{"formula": "Ga1 In7 S4 Se4", "sg": "P3m1", "case": "substitutional I on the S site (I(S)) (site 2 of 4), substituted fraction x = 1/12", "xc": "r2SCAN+D3(BJ)", "lattice parameter a [angstrom]": 3.925, "c [angstrom]": 33.36, "⟨d⟩ from the doped site to its 3 NNs [angstrom]": 2.984, "change in average atomic volume [%]": 1.650}
{"formula": "Tl2PdClBr3", "sg": "Amm2", "case": "(010) surface, 10.1 Å film", "xc": "DFT-HSE06", "surface energy γ [J m-2]": 0.13}
{"formula": "B2 S5 Sr2", "sg": "P1", "case": "substitutional Ag on the Sr site (Ag(Sr)) (8-fold site), substituted fraction x = 1/8", "xc": "MACE-MPA-0 (machine-learned potential)", "substitution energy E_sub [eV]": 4.50}
{"formula": "Bi1 K3 Nb2 O9", "sg": "P-3m1", "case": "substitutional N on the O site (N(O)) (next to 2 Nb), substituted fraction x = 1/18", "xc": "PBEsol+SOC", "M_tot per cell [Bohr magnetons]": 1, "largest local magnetic moment (spin contribution) [Bohr magnetons]": 0.493, "largest orbital moment magnitude on any atom [Bohr magnetons]": 0.001}
{"formula": "Ag2 Cu3 (10-11) surface", "sg": "R-3m", "case": "7.0 Å thick layer", "xc": "EAM (force field)", "surface energy γ [J m-2]": 1.07}
{"formula": "Bi1 Sc5 Te4", "sg": "Immm", "case": "neutral N interstitial defect (Nᵢ), relative to the pure elements, supercell of 30 atoms", "xc": "PET-MAD-S 1.6 (machine-learned potential)", "E_form [eV]": -1.76}
{"formula": "GaBP2", "sg": "P3m1", "case": "neutral Ga vacancy (site 2 of 2), 32-atom cell, from the pure elements", "xc": "MACE-MPA-0 (machine-learned potential)", "E_form [eV]": 0.99}
{"formula": "TaSn2SSe5", "sg": "Cm", "case": "sheet, 1 layer", "xc": "r2SCAN+D3(BJ)", "remark": "doubtful", "workfunction [eV]": 5.34}